Simulation summary

Calculations on CsSrBr2Cl (P4/mmm) with r2SCAN+rVV10 yield an energy separation between the two highest valence bands of 0.04 eV.